amorphous Si10Te50S40 | r2SCAN+rVV10 (remark: a learned potential made the glass; this method failed its lab check; its conductivities tend to be low) | Allen-Feldman thermal conductivity (600 K) 0.145 W/(m K)
amorphous 65SiO2–35ZnO (mol%) | r2SCAN+rVV10 (remark: a learned potential made the glass) | Cahill-Pohl minimum thermal conductivity at 300 K 0.93 W/(m K) | Cahill-Pohl minimum thermal conductivity at high temperature 1.0 W/(m K) | longitudinal speed of sound 4.95 km/s | transverse speed of sound 2.92 km/s
amorphous 55SiO2–39.2MgO–5.8Al2O3 (mol%) | r2SCAN+rVV10 (remark: a learned potential made the glass; this method failed its lab check; its conductivities tend to be low) | Allen-Feldman thermal conductivity (100 K) 0.492 W/(m K) | Allen-Feldman thermal conductivity (150 K) 0.714 W/(m K) | Allen-Feldman thermal conductivity (200 K) 0.869 W/(m K) | Allen-Feldman thermal conductivity (250 K) 0.977 W/(m K) | Allen-Feldman thermal conductivity (400 K) 1.16 W/(m K) | Allen-Feldman thermal conductivity (500 K) 1.22 W/(m K)
amorphous Ge9Te71S20 | r2SCAN+rVV10 (remark: a learned potential made the glass; the alloy has partly unmixed; this method failed its lab check; its conductivities tend to be low) | Allen-Feldman thermal conductivity (100 K) 0.131 W/(m K) | Allen-Feldman thermal conductivity (150 K) 0.136 W/(m K) | Allen-Feldman thermal conductivity (200 K) 0.139 W/(m K) | Allen-Feldman thermal conductivity (250 K) 0.140 W/(m K) | Allen-Feldman thermal conductivity (400 K) 0.141 W/(m K) | Allen-Feldman thermal conductivity (500 K) 0.141 W/(m K)
amorphous Si68Mg32 oxide | r2SCAN+rVV10 (remark: a learned potential made the glass) | harmonic heat capacity (100 K) 0.276 J/(g K) | harmonic heat capacity (150 K) 0.441 J/(g K) | harmonic heat capacity (200 K) 0.577 J/(g K) | harmonic heat capacity (250 K) 0.688 J/(g K) | harmonic heat capacity (300 K) 0.779 J/(g K) | harmonic heat capacity (400 K) 0.913 J/(g K)
amorphous Ge24Sb23Te53 | r2SCAN+D3 (remark: a learned potential made the glass) | formation energy 0.025 eV/atom
amorphous Ge28S72 | r2SCAN with HSE06's shift (remark: a learned potential made the glass; this method failed a lab check: Tauc gap, between like materials) | computed Tauc gap 2.284 eV
amorphous Fe67Nb20B13 | r2SCAN (remark: a learned potential made the glass; this method failed its lab check) | vibrational thermal conductivity at 300 K 0.79 W/(m K)